{"compound": "β-Si3N4", "space_group": "P63/m", "system": "interstitial Fe, charge 0, spin 1, about S6 symmetry, nucleus: N with 3 Si at 1.73 Å, 4.44 Å from the atom with the most spin, mean of 6 alike", "method": "hybrid DFT (HSE06)", "nitrogen-14 hyperfine interaction tensor eigenvalue closest to zero [MHz]": -0.43, "intermediate-magnitude principal value of the ¹⁴N hyperfine tensor [MHz]": -0.59, "largest-magnitude principal value of the ¹⁴N hyperfine tensor [MHz]": -0.61, "core contribution to A_iso(¹⁴N) [MHz]": 0.00}
{"compound": "sinoite (disilicon dinitride oxide)", "system": "vacancy-Al pair (V_N–Al_Si), charge +1, spin 1/2, about C1 symmetry, nucleus: N with 3 Si at 1.69 to 1.74 Å, 1.69 Å from the atom with the most spin", "method": "hybrid DFT (HSE06)", "remark": "this charge is never the stable one; not fully relaxed", "nitrogen-14 hyperfine interaction tensor eigenvalue closest to zero [MHz]": 9.60, "intermediate-magnitude principal value of the ¹⁴N hyperfine tensor [MHz]": 9.75, "largest-magnitude principal value of the ¹⁴N hyperfine tensor [MHz]": 18.3, "core contribution to A_iso(¹⁴N) [MHz]": -2.47}
{"compound": "alpha-gallium mononitride", "system": "F-vacancy pair (F_i–V_Ga), charge -1, spin 1/2, about C1 symmetry, nucleus: N with 3 Ga at 1.91 to 1.93 Å, with the most spin", "method": "hybrid DFT (HSE06)", "nitrogen-14 hyperfine interaction tensor eigenvalue closest to zero [MHz]": -2.37, "intermediate-magnitude principal value of the ¹⁴N hyperfine tensor [MHz]": -2.45, "largest-magnitude principal value of the ¹⁴N hyperfine tensor [MHz]": 116, "core contribution to A_iso(¹⁴N) [MHz]": -40.2}
{"compound": "wurtzite aluminium nitride", "space_group": "P63mc", "system": "Al self-interstitial (Al_i), charge +2, spin 1/2, about C3v symmetry, nucleus: N with 4 Al at 1.88 to 1.90 Å, 2.71 Å from the atom with the most spin, mean of 3 alike", "method": "hybrid DFT (HSE06)", "remark": "this charge is never the stable one", "nitrogen-14 hyperfine interaction tensor eigenvalue closest to zero [MHz]": 27.7, "intermediate-magnitude principal value of the ¹⁴N hyperfine tensor [MHz]": 27.8, "largest-magnitude principal value of the ¹⁴N hyperfine tensor [MHz]": 39.0, "core contribution to A_iso(¹⁴N) [MHz]": -3.13}